Simulation summary

gaseous TaCl4(OSiMe3), name: tetrachloro(trimethylsiloxo)tantalum by ωB97M-V without VV10//ωB97X-D3(BJ) (remark: not checked against measurements) => isotropic static electronic polarizability 24.5 Å^3
gaseous SnMe2(vinyl), name: dimethyl(vinyl)tin by ωB97M-V without VV10//ωB97X-D3(BJ) (remark: not checked against measurements) => isotropic static electronic polarizability 14.7 Å^3
gaseous AlMe2(SiH3), name: dimethyl(silyl)aluminium by ωB97M-V without VV10//ωB97X-D3(BJ) (remark: not checked against measurements) => isotropic static electronic polarizability 13.1 Å^3
gaseous B(NH2)3, name: triaminoborane by ωB97M-V without VV10//ωB97X-D3(BJ) (remark: not checked against measurements) => isotropic static electronic polarizability 6.40 Å^3
gaseous SnCl3(OiPr), name: trichloro(isopropoxo)tin by ωB97M-V without VV10//ωB97X-D3(BJ) (remark: not checked against measurements) => isotropic static electronic polarizability 17.9 Å^3
gaseous BMe2(OSiH3), name: dimethyl(siloxy)borane by ωB97M-V without VV10//ωB97X-D3(BJ) (remark: not checked against measurements) => isotropic static electronic polarizability 10.4 Å^3
gaseous MoMeCl5, name: pentachloro(methyl)molybdenum by ωB97M-V without VV10//ωB97X-D3(BJ) (remark: not checked against measurements) => isotropic static electronic polarizability 21.2 Å^3
gaseous Te(SiH3), name: (silyl)tellurium by ωB97M-V without VV10//ωB97X-D3(BJ) (remark: not checked against measurements) => isotropic static electronic polarizability 10.5 Å^3
gaseous GeCl3(StBu), name: (tert-butanethiolato)trichlorogermane by ωB97M-V without VV10//ωB97X-D3(BJ) (remark: not checked against measurements) => isotropic static electronic polarizability 21.2 Å^3
gaseous ZrH2F, name: fluorodihydridozirconium by ωB97M-V without VV10//ωB97X-D3(BJ) (remark: not checked against measurements) => isotropic static electronic polarizability 8.47 Å^3
gaseous InH(OMe), name: hydrido(methoxo)indium by ωB97M-V without VV10//ωB97X-D3(BJ) (remark: not checked against measurements) => isotropic static electronic polarizability 9.50 Å^3
gaseous HfFCl2, name: dichlorofluorohafnium by ωB97M-V without VV10//ωB97X-D3(BJ) (remark: not checked against measurements) => isotropic static electronic polarizability 10.5 Å^3
gaseous MnO, name: manganese monoxide by ωB97M-V without VV10//ωB97X-D3(BJ) (remark: not checked against measurements) => isotropic static electronic polarizability 7.15 Å^3
gaseous Rh(SiH3)(CO), name: carbonyl(silyl)rhodium by ωB97M-V without VV10//ωB97X-D3(BJ) (remark: not checked against measurements) => isotropic static electronic polarizability 11.7 Å^3
gaseous GeH2Cl, name: chlorogermyl radical by ωB97M-V without VV10//ωB97X-D3(BJ) (remark: not checked against measurements) => isotropic static electronic polarizability 7.27 Å^3
gaseous ReOF2, name: difluorooxorhenium by ωB97M-V without VV10//ωB97X-D3(BJ) (remark: not checked against measurements) => isotropic static electronic polarizability 6.16 Å^3
gaseous Si(SH)4, name: tetrakis(sulfanyl)silane by ωB97M-V without VV10//ωB97X-D3(BJ) (remark: not checked against measurements) => isotropic static electronic polarizability 16.5 Å^3
gaseous Ni(OMe), name: methoxonickel by ωB97M-V without VV10//ωB97X-D3(BJ) (remark: not checked against measurements) => isotropic static electronic polarizability 7.96 Å^3
gaseous Ti(vinyl)4, name: tetravinyltitanium by ωB97M-V without VV10//ωB97X-D3(BJ) (remark: not checked against measurements) => isotropic static electronic polarizability 21.3 Å^3
gaseous PbMe4, name: tetramethyllead by ωB97M-V without VV10//ωB97X-D3(BJ) (remark: not checked against measurements) => isotropic static electronic polarizability 15.2 Å^3
gaseous ZrCl3(Me-amd), name: trichloro(N,N'-dimethylacetamidinato)zirconium by ωB97M-V without VV10//ωB97X-D3(BJ) (remark: not checked against measurements) => isotropic static electronic polarizability 22.0 Å^3
gaseous Ru(C2Me2)(CO)4, name: (2-butyne)tetracarbonylruthenium by ωB97M-V without VV10//ωB97X-D3(BJ) (remark: not checked against measurements) => isotropic static electronic polarizability 21.6 Å^3
gaseous BEtCl2, name: dichloro(ethyl)borane by ωB97M-V without VV10//ωB97X-D3(BJ) (remark: not checked against measurements) => isotropic static electronic polarizability 9.95 Å^3
gaseous BrF4, name: bromine tetrafluoride by ωB97M-V without VV10//ωB97X-D3(BJ) (remark: not checked against measurements) => isotropic static electronic polarizability 5.74 Å^3